Calculated properties

We ran r2SCAN meta-GGA on CuS$_2$ (P4$_2$/mnm) and found that its formation energy from the elements is -0.13 eV/atom. We ran r²SCAN+U+rVV10 on Mn$_3$W$_2$Br$_{12}$ (C2/m) and found that its calculated E$_{gap}$ is 3.30 eV. When CsGaGeO$_4$ (P6$_3$) is calculated with r²SCAN+rVV10, the magnetization M is 0.00 μ_B/atom. We ran r2SCAN meta-GGA on KBa$_2$CuO$_4$ (I4/mmm) and found that its cell volume per atom is 16.9 A^3/atom. We ran r2SCAN meta-GGA on SiO$_2$ (Fd$\bar{3}$m) and found that its rigidity modulus is 57.7 GPa and its elastic modulus (E) is 154 GPa. In experiments on SiO2 (amorphous), the shear modulus is 31.1 GPa and the Young's modulus is 75 GPa (fibre). We ran r²SCANh on MgCdSe2 (Pmc21) and found that its calculated E$_{gap}$ is 2.68 eV. We ran r²SCAN+U on LiMn$_3$O$_6$ (Pmn2$_1$) and found that its cell volume per atom is 9.9 A^3/atom. When AgBiS$_2$ (Fd$\bar{3}$m) is calculated with DFT (PBEsol), the magnetization M is 0.00 μ_B/atom. When FeNiP (P-62m) is calculated with r2SCAN meta-GGA, the incompressibility is 202 GPa. When LiAgMn$_2$O$_5$ (C2/m) is calculated with DFT (PBEsol), the calculated E$_{gap}$ is 1.39 eV. We ran r2SCAN meta-GGA on RbCuSe (P6$_3$/mmc) and found that its r2SCAN high-frequency relative permittivity is 6.71. When Ga$_2$S$_3$ (P2$_1$/c) is calculated with HSE06 hybrid DFT, the calculated minimum direct band gap is 3.47 eV. As measured, Ga2S3 (Cc) has a band gap of 3.4 eV. We ran rev-vdW-DF2 on AcAlI (P$\bar{3}$m1) and found that its cell volume per atom is 35.6 A^3/atom. When NbS$_4$ (C2/m) is calculated with HSEsol, the crystallographic density D$_x$ is 3.13 g/cm³ and the signed distance to the hull of all other phases (positive above) is 262 meV per atom. Measurements on NbS4 (amorphous) find a density of 3.38 g/cm³ (mechanochemically prepared powder, gas pycnometry). When Cr$_2$AsP$_3$ (Pm) is calculated with r²SCAN+rVV10, the cell volume per atom is 15.6 A^3/atom. When NaCuMoO$_4$(OH) (Pnma) is calculated with r2SCAN meta-GGA, the calculated E$_{gap}$ is 1.37 eV. We ran r²SCAN+rVV10 on KNb$_2$Se$_4$ (Pmm2) and found that its largest local moment is 0.28 μB, its volume magnetization μ$_{0M}$ is 0.04 T, its spin polarization ratio at the Fermi energy (absolute value) is 11 % and its energetic preference for ferromagnetism over the lowest-lying alternative ordering is 6 meV per magnetic atom. We ran HSE06 hybrid DFT on tetragonal double perovskite WCdSr₂O₆ and found that its calculated E$_{gap}$ is 4.63 eV. We ran r2SCAN meta-GGA on La$_2$GdAu$_3$In$_3$ (Amm2) and found that its rigidity modulus is 32 GPa and its elastic modulus (E) is 86 GPa. We ran r²SCAN+U on FeScTa$_2$O$_8$ (P2/m) and found that its largest local moment is 4.05 μB, its volume magnetization μ$_{0M}$ is 0.00 T and its energetic preference for ferromagnetism over the lowest-lying alternative ordering is -2 meV per magnetic atom. We ran r²SCAN+rVV10 on Na$_5$TlSe$_4$ (I222) and found that its magnetization M is 0.00 μ_B/atom. We ran r²SCAN+rVV10 on V$_2$Mo$_2$O$_{11}$ (P$\bar{1}$) and found that its formation energy from the elements is -2.26 eV/atom. We ran r²SCAN+rVV10 on EuTe (P63/mmc) and found that its largest local moment is 6.91 μB, its volume magnetization μ$_{0M}$ is 1.16 T, its spin polarization ratio at the Fermi energy (absolute value) is 100 % and its energetic preference for ferromagnetism over the lowest-lying alternative ordering is 10 meV per magnetic atom. Experimentally, EuTe (NaCl type, Fm-3m) has an ordered moment of 6.94 μB (for Eu, extrapolated to 0 K). We ran r2SCAN meta-GGA on Mn$_3$Ti$_2$O$_8$ (C2/m) and found that its calculated minimum direct band gap is 0.98 eV. We ran PBEsol+DMFT at 600 K on MnV2O4 (I41/a) (double counting: following, kelvin: 600) and found that its magnetic-ion contribution to the states at the poorer edge of the DMFT gap (0 if there is no gap or a wide band sets it) is 85 %. When EuHBr (P4/nmm) is calculated with r2SCAN meta-GGA, the crystallographic density D$_x$ is 6.21 g/cm³, the signed distance to the hull of all other phases (positive above) is -37 meV per atom and the cohesion energy is 3.51 eV/atom. We ran r2SCAN meta-GGA on Cs$_2$ScGaF$_6$ (Pm) and found that its cell volume per atom is 20.7 A^3/atom. We ran DFT (PBE) on ScNi2 (Fd-3m) and found that its incompressibility is 142 GPa. We ran r2SCAN meta-GGA on Ba$_2$Sr$_2$Fe$_4$O$_9$ (P4/mmm) and found that its largest local moment is 3.53 μB, its volume magnetization μ$_{0M}$ is 0.00 T and its energetic preference for ferromagnetism over the lowest-lying alternative ordering is -165 meV per magnetic atom. We ran r²SCANh on Li$_5$SbS (P4/mmm) and found that its calculated E$_{gap}$ is 1.44 eV. When SrSn$_3$ (R$\bar{3}$m) is calculated with r2SCAN meta-GGA, the formation energy from the elements is -0.39 eV/atom. We ran HSE06 hybrid DFT on Ba$_2$HfSnO$_6$ (Fm$\bar{3}$m) and found that its calculated minimum direct band gap is 5.91 eV, its calculated band gap including spin-orbit coupling is 5.91 eV, its crystallographic density D$_x$ is 7.78 g/cm³ and its signed distance to the hull of all other phases (positive above) is -8 meV per atom.